Q: What does r²SCAN+rVV10 give for ZrSi₂(010) deposited on Nb₅Si₃(100)?
A: The work of separation is 4.13 J/m2, the shortest interatomic distance across the interface is 2.57 Å and the work function difference (ZrSi₂ minus Nb₅Si₃) is 0.490 eV.

Task: estimate the r²SCAN+rVV10 with HSE06 band edges result for monolayer HfS2 on Al(100) (remark: this method failed a lab check: a barrier's change between two contacts, against spectra).
Answer: φBn 0.309 eV and φBp 1.74 eV